Computed values

At the r²SCAN level, Hf4N5 (I4/m) shows an elongation ratio of the Wulff shape of 1, an ECS flatness of 1, a largest {hkl} Wulff area fraction of 62 %, a mean surface energy of the equilibrium morphology of 1.454 J/m², a formation energy of a 5 nm nanoparticle of -1.717 eV/atom and a particle sphericity from the Wulff construction of 0.83.
According to r²SCAN+U, scaled to measurement, Mg<sub>2</sub>Ge<sub>3</sub>O<sub>8</sub> (#12) has a r2SCAN+U-derived photon energy of Mn(II) emission of 1.77 eV.